PtK<sub>3</sub>I in P-6m2, #187 was studied in r²SCAN+rVV10, where its theoretical band gap equals 1.92 eV.
Within DFT (r2SCAN), Ru<sub>2</sub>FeScB<sub>2</sub> in P-6m2, #187 is found to have a theoretical band gap of 0.00 eV.
Ca3IrO5 in Pnma was studied in DFT (r2SCAN) (remark: without spin-orbit coupling), where its theoretical band gap equals 0.00 eV.
Within DFT (r2SCAN), MnZn3 in P63/mmc is found to have a theoretical band gap of 0.00 eV.
MoZn<sub>3</sub>O<sub>6</sub> in Pna2<sub>1</sub>, #33 was studied in r²SCAN+rVV10, where its theoretical band gap equals 2.01 eV.
B<sub>3</sub>P<sub>3</sub>N<sub>8</sub> in Cc, #9 (no spin) was studied in hybrid DFT (HSE06), where its theoretical band gap equals 5.01 eV.
Ga<sub>2</sub>SrO<sub>3</sub>Se in P-31c, #163 was studied in r²SCANh, where its theoretical band gap equals 3.73 eV.
Within r²SCAN+rVV10, Sb2F5 in C2 is found to have a theoretical band gap of 0.99 eV.
Within DFT (r2SCAN), FeMoSi in Ama2, #40 is found to have a theoretical band gap of 0.00 eV.
Within r²SCAN+rVV10, Al<sub>2</sub>Ga<sub>3</sub>Cu<sub>3</sub>P<sub>2</sub>Se<sub>6</sub> in I-43m, #217 is found to have a theoretical band gap of 1.30 eV.
VMn<sub>3</sub>O<sub>4</sub> in Cmmm, #65 was studied in r²SCAN+U, where its theoretical band gap equals 1.38 eV.
Within r²SCAN+rVV10, PtO<sub>5</sub>Se in I-4, #82 is found to have a theoretical band gap of 0.00 eV.